Simulation summary

Compound; Symmetry; Case; Method; Remark; Result
Hf2Pd3PtAu2; C222; -; PET-OMAD-S (machine-learned potential); -; bulk modulus B0 189 GPa
Ag2Cu5Al; I4/mmm; -; OFR2; doubtful: it includes the strain energy of another functional's geometry; formation energy per atom 0.0 eV/atom
LaHgHfAs3; P2_1/m; -; DFT-r2SCAN; -; volume 24 Å3/atom
IrAgCu2; P2/m; -; DFT (LDA); -; formation energy per atom 0.3 eV/atom
FrIn2Cl3; I4/mmm; -; TASK; -; computed bandgap 4.0 eV
In2Ga3P3As2; R3m; -; MACE-MPA-0+D3(BJ) (machine-learned potential); -; volume 24 Å3/atom
Na2AgAsS4; I-4; -; DFT-r2SCAN; without LO-TO splitting; highest Γ-point phonon frequency 399 cm^-1
Ti2Pt; I4/mmm; -; HSE03; -; lowest zone-center optical phonon frequency (negative if imaginary) 142.5 cm^-1
CsRbBr2F2; I4mm; at 2 GPa; DFT-r2SCAN; -; static dielectric constant 7
Fr2CuAgTiS4; C222; -; rVV10; -; volume 28 Å3/atom
Rb2NbSeBr5; I4mm; -; PET-MAD-S 1.6 (machine-learned potential); -; "C44 6.69 GPa; highest Gamma-point phonon wavenumber of the calculated cell 340.8 cm^-1; VRH Poisson's ratio 0.312; longitudinal wave speed cL in a polycrystal 2.313 km/s; speed of sound (shear waves, polycrystal) 1.210 km/s; Debye temperature derived from elastic moduli 126.1 K"
ordered Mg0.5Hg0.5S; P3m1; -; DFT-HSE06; -; computed bandgap 1.5 eV